Task: estimate the HSE06 hybrid DFT result for Cd on C's site in C in Fd-3m (charge -2) (remark: from a small supercell, whose images affect the defect strongly).
Answer: distance from Cd to C (the 4 nearest C) 1.90 Å and stretching force constant between Cd and C (the 4 nearest C) 28.5 eV/Å²

Task: estimate the HSE06 hybrid DFT result for the point defect Cd_Si in zinc-blende carborundum (charge state -2) (remark: from a small supercell, whose images affect the defect strongly).
Answer: distance from Cd to C (the 4 nearest C) 2.14 Å and stretching force constant between Cd and C (the 4 nearest C) 9.4 eV/Å²